NiPt3Zn4 (I4/mmm, #139) by DFT (r2SCAN) -> absorption of a small sphere in water (400 to 700 nm) 20 μm²/μm³, absorption of a small sphere in water (700 to 1350 nm) 5.4 μm²/μm³
Y3Pd8Ag (R3m, #160) by DFT (r2SCAN) -> states at the Fermi level per eV per atom of its element (Y 4d) 0.43, states at the Fermi level per eV per atom of its element (Pd 4d) 0.41, states at the Fermi level per eV per atom of its element (Ag 4d) 0.020
Mg3AlSn2 (Cmmm, #65) by DFT (r2SCAN) -> mean Bader basin volume (Mg) 7.5 Å³, mean Bader basin volume (Al) 28.9 Å³, mean Bader basin volume (Sn) 39.6 Å³
RbHfTiN3 (Cmcm, #63) by DFT (r2SCAN) -> formation energy -1.4 eV/atom
BaTiSi2O7 (C2) by hybrid DFT (HSE06) -> calculated least direct gap 4.37 eV, calculated band gap with spin-orbit coupling 4.26 eV
VRhP (Pnma, #62) by DFT (r2SCAN) -> volume 13 Å³/atom
BaRh2GaP (I4mm, #107) by DFT (r2SCAN) -> field gradient Vzz (Ba) -12.6 ×10²¹ V/m², field gradient's asymmetry (Ba) 0.00, quadrupole coupling size (Ba) 72.1 MHz, highest NQR line (Ba) 36.0 MHz, field gradient Vzz (Rh) 2.41 ×10²¹ V/m², field gradient's asymmetry (Rh) 0.60
CuNiCoO4 (Imma, #74) by r²SCAN+U -> nearest neighbours (Co–O) 1.90 Å, nearest neighbours (Cu–O) 1.92 Å, nearest neighbours (Ni–O) 1.95 Å